compound, case, theory, remark, WF shift vs. uncoated substrate [eV]
bare Ta(110) surface, "ordered monolayer of C6H6O (R-OH → RO* + ½ H2, R = phenyl), molecules packed at 5.21 per nm², 2 to a cell", BEEF-vdW on rev-vdW-DF2 geometries, this kind of calculation missed its lab check; such changes were mostly too negative, -1.96